Simulation summary

compound & symmetry & case & method & remark & γ_surf [J/m2] \\
\hline
PdZrAs2 & P4/nmm & (101) surface, 14.2 Å film & PET-OMAD-S (machine-learned potential) & - & 1.23 \\
(11-20) C2InSiZr4 surface & #187 & 6.6 Å thick layer & PET-OMat-S (machine-learned potential) & - & 1.64 \\
Yb2OS2 & P21/c & (010) surface, 13.4 Å film & DFT (PBEsol) & - & 1.26 \\
TaNbAu2 & Cmm2 & (010) surface, 8.4 Å film & PET-OMat-S (machine-learned potential) & - & 1.64 \\
(110) RuTi5 surface & #123 & 4.3 Å thick layer & DFT (PBEsol) & - & 1.93 \\
ZnInNO & Pca21 & (100) surface, 14.7 Å film & MACE-MPA-0 (machine-learned potential) & - & 1.06 \\
(100) GeSn4Te5 surface & #79 & 19.7 Å thick layer & HSE06 hybrid DFT & - & 0.19 \\
(100) HfO4W surface & #129 & 7.1 Å thick layer & vdW-DF-cx & doubtful: it includes the strain energy of another functional's geometry & 1.42 \\
(010) La2O6PtZn surface & #14 & 8.6 Å thick layer & DFT (PBEsol) & - & 1.41 \\
(100) MoSi2Ta2 surface & #127 & 6.5 Å thick layer & MACE-MPA-0 (machine-learned potential) & - & 2.58 \\
(110) MnN3Zn2 surface & #36 & 9.4 Å thick layer & WC & not the ground state; doubtful: it includes the strain energy of another functional's geometry & 1.70 \\
(010) MgO4SnZn2 surface & #8 & 6.7 Å thick layer & HSE12 & doubtful: it includes the strain energy of another functional's geometry & 0.41 \\
(001) La8PdSn2 surface & #12 & 19.3 Å thick layer & SG4 & doubtful: it includes the strain energy of another functional's geometry & 0.97 \\
(010) Br2CaH2O2Pb surface & #8 & 5.8 Å thick layer & r2SCAN meta-GGA & - & 0.45 \\
(110) AgGaLaSc surface & #216 & 10.1 Å thick layer & DFT (PBEsol) & - & 0.99 \\
(100) K3O4V surface & #121 & 11.1 Å thick layer & PET-OMat-S+D3(BJ) (machine-learned potential) & - & 0.43 \\
(100) BaCaOSb2Sr2 surface & #107 & 4.9 Å thick layer & DFT-LDA & doubtful: it includes the strain energy of another functional's geometry & 0.69 \\
(110) Ni5Ti3 surface & #123 & 8.7 Å thick layer & DFT (PBEsol) & - & 2.06 \\
(110) MgPt8 surface & #139 & 17.6 Å thick layer & r2SCAN meta-GGA & - & 1.99 \\
(11-20) Pb4S4SnTe surface & #160 & 4.2 Å thick layer & DFT (PBEsol) & - & 0.25 \\
(100) AgAlZr surface & #63 & 9.3 Å thick layer & r2SCAN-L & doubtful: it includes the strain energy of another functional's geometry & 1.51 \\
K2Sn3Te5 & C2/m & (100) surface, 13.6 Å film & DFT-LDA & doubtful: it includes the strain energy of another functional's geometry & 0.22 \\
(100) AlGa4PSb4 surface & #44 & 8.5 Å thick layer & optPBE-vdW & doubtful: it includes the strain energy of another functional's geometry & 0.59 \\
(100) Cu2O5Y2 surface & #12 & 5.7 Å thick layer & DFT (PBEsol) & - & 0.77 \\